Simulation summary

We ran harmonic transition-state theory on RPBE//rev-vdW-DF2 on metal–ligand bond cleavage on Ir(100) (Ir(cyclo[C(CH₂)CHCHCHCH])(chd)* → Ir(chd)* + cyclo[C(CH₂)CHCHCHCH]*) (chd: 1,3-cyclohexadiene) (remark: an adsorbate's ring lies on the surface, and has nearly left its metal; the barrier may be far too high, as the path may not begin at the reactant's lowest pose) and found that its log10(kf/s⁻¹) at 200 °C is -1.8, its log10(kf/s⁻¹) at 300 °C is 0.6 and its log10(kf/s⁻¹) at 400 °C is 2.3. When AlN(0001) with 6.0 × 10¹⁴ HCl/cm² adsorbed on an initial termination of 75% Al–NH₂ and 25% Al–NH₃ (periodic surface cell, 1.00 nm² in area) is calculated with r2SCAN+rVV10 (remark: the polar slab has an unscreened field), the average Bader charge on added H atoms coordinated to 1 N is 0.45 e and the d(H-N), mean for added H bonded to 1 N is 1.030 Å. When Nb on Ti's site in amorphous Ti42Si8N50 (mean over sites) is calculated with PBEsol on r2SCAN geometries (remark: not checked against measurements; a learned potential made the glass; other atoms move most in some hops; sites were chosen for an easy hop of the host's atom), the excess activation energy of vacancy-mediated hopping over Ti's own (hop barrier difference less vacancy binding) is 0.28 eV. When vacancy-compensated Mg-doped Hf₀.₇₅Zr₀.₂₅O₂ (monoclinic, P21/c) with 6.25% Mg on cation sites and 3.12% vacancies on O sites (unstressed, disorder represented by a single Hf₂₃Zr₇Mg₂O₆₂ quasirandom cell) is calculated with LDA (remark: not checked against measurements), the mean high-frequency relative permittivity is 4.90. When an Ir dopant on a Pb site in ordered PbZr₀.₅Ti₀.₅O₃ (R3m) (Wyckoff 3a site, 9-fold coordinated by O, mean neighbour distance 2.77 Å) is calculated with HSE06, the distance between Ir and its nearest neighbor O in the +4 charge state is 1.86 Å, the displacement of Ir from the lattice site in charge state +4 is 0.50 Å, the distance between Ir and its nearest neighbor O in the +2 charge state is 1.88 Å, the displacement of Ir from the lattice site in charge state +2 is 1.39 Å, the distance between Ir and its nearest neighbor O in the +1 charge state is 1.96 Å and the displacement of Ir from the lattice site in charge state +1 is 1.38 Å. We ran HSE06 on an Y dopant on a Zr site in ZrSiO₄ (zirconium(IV) silicate) (I4₁/amd) (charge 0, spin 1/2, about C1 symmetry, nucleus: O with 1 Si at 1.66 Å and 2 Zr at 2.13 to 2.83 Å, with the most spin) (remark: the defect's images may have set the spin's place) and found that its l = 1 component of the spin population in the atom's PAW sphere is 0.476 electrons. We ran r2SCAN molecular dynamics on the recoil ejection of HfCl from the surface of rearranged form of bare monoclinic HfO2(001), then modified (added HCl: 0.9 per nm²) (kick along the outward normal to the group HfCl as a whole with ligands that it shared with its neighbours, which has 5 Hf-O and 1 Cl-Hf bonds to the surface and whose Hf lies 1.97 Å below the highest atom, 1.06 nm² cell at 0 K, one trajectory after a recoil of 18.75 eV, the departing fragment being the kicked atoms with any ligands that hung on them, less any that have broken away) and found that its magnetization inside the outgoing fragment's atomic spheres at 13.3 fs is 0.00 μB, its magnetization inside the outgoing fragment's atomic spheres at 26.8 fs is 0.00 μB, its magnetization inside the outgoing fragment's atomic spheres at 40.3 fs is 0.00 μB, its magnetization inside the outgoing fragment's atomic spheres at 55.3 fs is 0.00 μB, its magnetization inside the outgoing fragment's atomic spheres at 71.8 fs is 0.00 μB and its magnetization inside the outgoing fragment's atomic spheres at 91.3 fs is 0.00 μB. When a Ti dopant on a Zr site in monoclinic zirconium(IV) oxide (P2₁/c) (charge -1, spin 1/2, about C1 symmetry, nucleus: O with 3 Zr at 2.13 to 2.23 Å and 1 Ti at 2.18 Å, 2.18 Å from the atom with the most spin) is calculated with r2SCAN on HSE06 geometries, the Voronoi spin population of the atom is 0.016 electrons. We ran r2SCAN+rVV10 on rev-vdW-DF2 geometries on an ordered monolayer of the sulfonic acid C18H38O3S (R-SO3H → RSO3* + H*, R = octadecyl, H* on a surface anion) on pristine α-Al₂O₃(1-102) (remark: this kind of calculation missed its lab check) and found that its surface coverage giving the lowest energy per molecule, out of 2.74 and 4.11 is 4.11 molecules/nm². When an O vacancy with added 2 H near the interface of SiO2 on the polar faces of 4H-SiC (a-SiO₂, 5.0 Å from interface 1 with the Si-terminated (0001) face of 4H-SiC) is calculated with HISS (remark: one site in one model; the passivant doesn't stay bonded at the defect; not checked against measurements), the total detachment energy of 2 H to free atoms at unchanged charge state +2 is 5.72 eV, the total detachment energy of 2 H to free atoms at unchanged charge state +1 is 4.58 eV and the binding energy (positive if bound) relative to 2 free H atoms (Fermi level at the VBM of 4H-SiC) is 5.72 eV. When the reaction of ZrClI₃ with HI to form ZrI₄ and HCl in the gas phase is calculated with transition-state theory with Eckart tunneling on PBE0-D3(BJ)//ωB97X-D3(BJ) (remark: the same calculation in ωB97M-V missed its lab check on rates), the common logarithm of the high-pressure limiting rate coefficient in cm³ molecule⁻¹ s⁻¹ at 100 °C is -16.9, the common logarithm of the high-pressure limiting rate coefficient in cm³ molecule⁻¹ s⁻¹ at 200 °C is -16.2, the common logarithm of the high-pressure limiting rate coefficient in cm³ molecule⁻¹ s⁻¹ at 300 °C is -15.7 and the common logarithm of the high-pressure limiting rate coefficient in cm³ molecule⁻¹ s⁻¹ at 400 °C is -15.3. When a Be dopant on a Ga site neighboring a Si dopant on a Ga site in monoclinic gallium sesquioxide (charge 0, at a 4-fold site of Ga, C1 symmetry, local vibrational mode: the highest of 4, mainly a stretch of O-Si) is calculated with r2SCAN, the fraction of the mode's kinetic energy on one O atom 1.64 Å from the defect Si atom is 0.41, the KE(defect Si)/KE(mode) is 0.41, the fraction of the mode's kinetic energy on one O atom 1.65 Å from the defect Si atom is 0.05, the fraction of the mode's kinetic energy on one O atom 1.67 Å from the defect Si atom is 0.04 and the KE(defect Be)/KE(mode) is 0.02. We ran ωB97M-V/SMD//B3LYP-D4 on B–O bond cleavage in BF₂-OSi(OH)₃ (a borosilicate glass cluster model) by H₂PO₄⁻ in aqueous solution (3 additional explicit H₂O, etchant at 1 mol L⁻¹, associative reaction path) (remark: this method missed its lab check; no saddle was found, so a constrained structure stands in for it) and found that its electronic energy of TS1 (B–O bond formation) relative to the isolated reactants is -53.9 kJ mol⁻¹ and its Eel(TS2, B–O breaking and 2 H transfers) − Eel(separated reactants) is -53.1 kJ mol⁻¹. We ran HSE06+D3(BJ) on a W vacancy near the interface of amorphous HfO2 on monolayer WSe2 (3.2 Å into the monolayer WSe2 from interface 2, at a site bonded to 6 Se, Fermi level at the VBM of monolayer WSe2, against bcc W) (remark: one site in one model; the carrier is trapped on other atoms nearby; not converged with the cell's size; a hybrid's energy for a metal is a doubtful reference; not checked against measurements) and found that its ΔHf (q = -3) is 7.97 eV and its ΔHf (q = -4) is 9.34 eV. When an H atom (of a hydroxyl; nearest O at 0.981 and 2.10 Å; its O has Zn at 2.04 Å (which has 4 O), In at 2.19 Å (5 O), In at 2.48 Å (6 O)) at interstitial H (charge -1; as a hydroxyl; nearest metals Zn at 2.6 Å, In at 2.7 Å, In at 3.0 Å, In at 3.1 Å and In at 3.1 Å) in amorphous indium gallium zinc oxide with an atomic ratio of In:Ga:Zn = 2:1:1 is calculated with r2SCAN (remark: such values missed their lab check, which had only other elements; a learned potential made the glass; metals trap two of the electrons, and in HSE06 such forms are almost never as stable as charge +1; includes a lasting rearrangement of the glass), the NQCC C_Q for ²H is 0.250 MHz and the EFG asymmetry parameter η is 0.06. We ran optB88-vdW on rev-vdW-DF2 geometries on an ordered monolayer of the phosphonic acid C12H11O3P (R-PO(OH)2 → RPO3H* + ½ H2, R = biphenyl-4-yl) on bare Ni(111) (3.21 molecules per nm², 1 per cell) (remark: not checked against measurements; noisy by about 0.05 eV) and found that its Φ_bare is 5.39 eV.